Calculated properties

When HgAsS3 (P-1) (gap: HSE06, wavelength: 589, thickness: 500) is calculated with r²SCAN with independent particles and HSE06's gap, where absorption reaches 1 per μm (remark: by direct transitions alone, 0.48 eV above the indirect gap), the photon energy at α = 1 × 10⁴ cm⁻¹ is 2.78 eV.
We ran r²SCAN+rVV10 with independent particles and HSE06's gap, where absorption reaches 1 per μm on orthorhombic K₂TeI₂Cl₄ (Pnnm, #58) and found that its photon energy at α = 1 × 10⁴ cm⁻¹ is 2.49 eV.
We ran r²SCAN+rVV10 with independent particles and HSE06's gap, where absorption reaches 1 per μm on orthorhombic GaScOBr₂ (Cmcm, #63) (remark: by direct transitions alone, 0.27 eV above the indirect gap) and found that its photon energy at α = 1 × 10⁴ cm⁻¹ is 3.70 eV.
When NaLiSi2C4 (P3m1) is calculated with r²SCAN+rVV10 with independent particles and HSE06's gap, where absorption reaches 1 per μm, the photon energy at α = 1 × 10⁴ cm⁻¹ is 2.24 eV.
We ran r²SCAN+rVV10 with independent particles and HSE06's gap, where absorption reaches 1 per μm on tetragonal Sr₂SiP₄ (I4̄2d, #122) (remark: by direct transitions alone, 0.13 eV above the indirect gap) and found that its photon energy at α = 1 × 10⁴ cm⁻¹ is 1.57 eV.
When rhombohedral BeNa₂Cs₂P₂ (R3̄m, #166) (gap: HSE06, wavelength: 589, thickness: 500) is calculated with r²SCAN with independent particles and HSE06's gap, where absorption reaches 1 per μm, the photon energy at α = 1 × 10⁴ cm⁻¹ is 2.16 eV.
When monoclinic InHgY₃Cl₁₂ (C2/m, #12) is calculated with r²SCAN+rVV10 with independent particles and HSE06's gap, where absorption reaches 1 per μm (remark: by direct transitions alone, 0.27 eV above the indirect gap), the photon energy at α = 1 × 10⁴ cm⁻¹ is 1.07 eV.
When orthorhombic CdLuCsTe₃ (Cmcm, #63) is calculated with r²SCAN+rVV10 with independent particles and r²SCAN+rVV10's gap, where absorption reaches 1 per μm (remark: by direct transitions alone, 0.40 eV above the indirect gap), the photon energy at α = 1 × 10⁴ cm⁻¹ is 2.22 eV.
When rhombohedral RhGaO₃ (R3̄, #148) (gap: HSE06, wavelength: 589, thickness: 500) is calculated with r²SCAN with independent particles and HSE06's gap, where absorption reaches 1 per μm (remark: by direct transitions alone, 0.04 eV above the indirect gap), the photon energy at α = 1 × 10⁴ cm⁻¹ is 3.39 eV.
When triclinic Ca₃Sn₁₂B₁₀O₃₀ (P1̄, #2) is calculated with r²SCAN with independent particles and HSE06's gap, where absorption reaches 1 per μm, the photon energy at α = 1 × 10⁴ cm⁻¹ is 3.61 eV.
We ran r²SCAN+rVV10 with independent particles and HSE06's gap, where absorption reaches 1 per μm on orthorhombic ScCuBaTe₃ (Cmcm, #63) (remark: by direct transitions alone, 0.44 eV above the indirect gap) and found that its photon energy at α = 1 × 10⁴ cm⁻¹ is 1.30 eV.
We ran an independent-particle absorption spectrum (r²SCAN, shifted to HSE06's gap) on Ba2HgBr6 (Fm-3m) and found that its photon energy at α = 1 × 10⁴ cm⁻¹ is 3.74 eV, its high-frequency dielectric constant ε_∞ in the independent-particle approximation is 3.98, its spread in the absorption edge across light polarizations is 0.00 eV and its computed absorption onset offset E_onset − E_g is 1.02 eV.
When K3BN2 (P42/mnm) is calculated with an independent-particle absorption spectrum (r²SCAN+rVV10, shifted to HSE06's gap), the photon energy at α = 1 × 10⁴ cm⁻¹ is 3.38 eV, the high-frequency dielectric constant ε_∞ in the independent-particle approximation is 3.19, the spread in the absorption edge across light polarizations is 0.12 eV and the computed absorption onset offset E_onset − E_g is 0.91 eV.
We ran r²SCAN+rVV10 with independent particles and HSE06's gap, where absorption reaches 1 per μm on orthorhombic ZnK₂Te₂ (Ibam, #72) (remark: by direct transitions alone, 0.41 eV above the indirect gap) and found that its photon energy at α = 1 × 10⁴ cm⁻¹ is 3.31 eV.
We ran r²SCAN with independent particles and HSE06's gap, where absorption reaches 1 per μm on orthorhombic rubidium metatitanate (Rb₂TiO₃) (Cmcm, #63) (gap: HSE06, wavelength: 589, thickness: 500) and found that its photon energy at α = 1 × 10⁴ cm⁻¹ is 5.26 eV.
We ran r²SCAN with independent particles and HSE06's gap, where absorption reaches 1 per μm on tetragonal TaCuLi₂S₄ (P4̄2m, #111) (remark: by direct transitions alone, 0.33 eV above the indirect gap) and found that its photon energy at α = 1 × 10⁴ cm⁻¹ is 3.68 eV.
When SrCd2O3 (R3m) is calculated with r²SCAN with independent particles and r²SCAN's gap, where absorption reaches 1 per μm (remark: by direct transitions alone, 0.34 eV above the indirect gap), the photon energy at α = 1 × 10⁴ cm⁻¹ is 1.33 eV.
We ran r²SCAN+rVV10 with independent particles and HSE06's gap, where absorption reaches 1 per μm on graphitic tricarbon tetranitride (P6̄m2, #187) and found that its photon energy at α = 1 × 10⁴ cm⁻¹ is 3.24 eV.
When LiInSi2As4 (I-4) (gap: HSE06, wavelength: 589, thickness: 500) is calculated with r²SCAN+rVV10 with independent particles and HSE06's gap, where absorption reaches 1 per μm (remark: by direct transitions alone, 0.07 eV above the indirect gap), the photon energy at α = 1 × 10⁴ cm⁻¹ is 1.80 eV.
When Ag3I2Cl (Imm2) is calculated with r²SCAN+rVV10 with independent particles and HSE06's gap, where absorption reaches 1 per μm, the photon energy at α = 1 × 10⁴ cm⁻¹ is 2.51 eV.
We ran r²SCAN+rVV10 with independent particles and HSE06's gap, where absorption reaches 1 per μm on orthorhombic InScOBr₂ (Cmcm, #63) (remark: by direct transitions alone, 0.19 eV above the indirect gap) and found that its photon energy at α = 1 × 10⁴ cm⁻¹ is 2.98 eV.
We ran r²SCAN+rVV10 with independent particles and HSE06's gap, where absorption reaches 1 per μm on monoclinic InSb₂S₄Cl (C2/m, #12) (remark: by direct transitions alone, 0.38 eV above the indirect gap) and found that its photon energy at α = 1 × 10⁴ cm⁻¹ is 2.26 eV.
When orthorhombic NbOBr₂F (Imm2, #44) (gap: HSE06, wavelength: 589, thickness: 500) is calculated with r²SCAN with independent particles and HSE06's gap, where absorption reaches 1 per μm, the photon energy at α = 1 × 10⁴ cm⁻¹ is 2.76 eV.
When LiSiC2 (P-3m1) (gap: HSE06, wavelength: 589, thickness: 500) is calculated with r²SCAN with independent particles and HSE06's gap, where absorption reaches 1 per μm (remark: by direct transitions alone, 0.10 eV above the indirect gap), the photon energy at α = 1 × 10⁴ cm⁻¹ is 2.52 eV.